r2SCAN+rVV10 gives the reaction [C5H9O2]* + Mo(CO)6 → [C5H9O2]Mo(CO)5* + CO at a full inhibitor layer of pivalic acid (bound by tBuCOOH + OH* → C5H9O2* + H2O; 3.6 per nm²), less one molecule per cell, on amorphous Al2O3 with 7.2 OH per nm² (1.11 nm² cell) (remark: not checked against measurements; one patch of a glass that a learned potential made; the slab has a lower form) an ETS − E(separated reactants) of 1.10 eV, an activation barrier from the adsorbed state of 1.62 eV, a ΔE, separated reactants → adsorbed products of 0.60 eV and a net reaction energy with reactants and products at infinite separation of 1.02 eV.
rev-vdW-DF2 gives the reaction MoO(PhEt)* → MoO* + PhEt* on Mo(321) (PhEt: ethylbenzene) (remark: this method missed its lab check) a forward barrier Ea,fwd, referenced to the adsorbed reactant of 0.74 eV.